Calculated properties

| formula | symmetry | functional | cell volume per atom [Å^3/atom] |
|---|---|---|---|
| Zr2CoIr | #38 | r2SCAN meta-GGA | 17.6 |
| Tl4Dy3ScS8 | R-3m | r²SCAN+rVV10 | 24.9 |
| CaMgAu2Sb2 | Pm | r2SCAN meta-GGA | 24.3 |
| Y3ONTe2 | #62 | r2SCAN meta-GGA | 23.4 |
| Na2SrZrF8 | #82 | r2SCAN meta-GGA | 14.0 |
| Lu2Br3 | #12 | r²SCAN+rVV10 | 29.8 |
| Ti2NbFe3 | #123 | r2SCAN meta-GGA | 13.9 |
| ErMgSn | #139 | r2SCAN meta-GGA | 24.9 |
| FeAm4OS6 | #186 | r2SCAN meta-GGA | 20.4 |
| K3YI6 | #148 | r²SCAN+rVV10 | 46.1 |
| Ti2AlB2 | #127 | r2SCAN meta-GGA | 11.1 |
| BaMgMnF7 | P21/c | r²SCAN+U | 13.1 |
| Sc2Rh4ZnSn | R-3m | r2SCAN meta-GGA | 15.5 |
| BaNpO3 | Pnma | r²SCAN+U | 17.1 |
| Ta2Rh5Ga | Pbam | r2SCAN meta-GGA | 14.5 |
| Ga2Al2Sn | #127 | r2SCAN meta-GGA | 19.1 |
| (NO2)PF6 | #65 | r²SCAN+rVV10 | 11.3 |
| La2PH3 | #164 | r2SCAN meta-GGA | 16.4 |
| ordered BaSn2.5Ge0.5 | #107 | r2SCAN meta-GGA | 32.6 |
| La2RuAg | #225 | r2SCAN meta-GGA | 24.6 |
| BiAlS3 | #40 | r²SCAN+rVV10 | 25.7 |
| Cs2In2As2O7 | #44 | r2SCAN meta-GGA | 22.8 |
| Li2PbCuF8 | Cmmm | r²SCAN+U | 11.8 |
| Ag5Sb3 | #65 | r2SCAN meta-GGA | 21.1 |